{"compound": "Nb5Sn(10-10) surface", "space_group": "No. 164", "method": "r2SCAN", "surface energy [J/m2]": 2.19}
{"compound": "LaMg2Ni9", "space_group": "R-3m", "system": "(11-23) surface", "method": "r2SCAN", "surface energy [J/m2]": 1.85}
{"compound": "CoSbS", "space_group": "P213", "system": "(110) surface, no spin", "method": "r2SCAN", "remark": "may be polar", "surface energy [J/m2]": 1.19}
{"compound": "Ba2(O2)F2(001) surface", "space_group": "No. 12", "method": "r2SCAN", "surface energy [J/m2]": 0.37}
{"compound": "ordered Hf0.125Ti0.875O2(001) surface", "space_group": "No. 1", "method": "r2SCAN", "surface energy [J/m2]": 1.15}
{"compound": "IrCuB", "space_group": "Fdd2", "system": "(101) surface", "method": "r2SCAN", "surface energy [J/m2]": 1.85}
{"compound": "B2 PtAl", "space_group": "Pm-3m", "system": "(110) surface", "method": "r2SCAN", "surface energy [J/m2]": 1.08}
{"compound": "HfGeTe(001) surface", "space_group": "No. 129", "method": "r2SCAN", "surface energy [J/m2]": 0.06}